Calculated properties

With HSE06 + spin-orbit coupling, we obtain for electrons in RbNaS (space group P4/nmm) a 300 K Seebeck coefficient when doped to 1e+18 carriers per cubic centimeter of -337 μV/K, a 300 K Seebeck coefficient when doped to 1e+19 carriers per cubic centimeter of -155 μV/K and a 300 K Seebeck coefficient when doped to 1e+20 carriers per cubic centimeter of -43 μV/K.